Crystal  Case  Theory  Remark  EB(Ir 4f7/2) (EF = 0, calibrated to one experimental line) [eV]  Binding energy offset of the iridium 4f7/2 photoemission peak from the substrate's own peak [eV]  Initial-state component of the Ir 4f7/2 binding energy shift with respect to the substrate line [eV]  Relaxation contribution to the Ir 4f7/2 chemical shift with respect to the substrate peak [eV]
Ir(111)-(2×2) with 0.25 ML of O in fcc sites  surface Ir atom (bonded to O and 9 Ir, and to O of the adsorbate; 1.1 Å below the adsorbate-free surface's top heavy atom; one of 2 alike) beside intact adsorbed O3, adsorbed at an areal density of 0.98/nm²  r²SCAN ΔSCF on r²SCAN+rVV10 geometries  at best metastable, as a reacted form is lower  61.00  0.19  0.13  0.06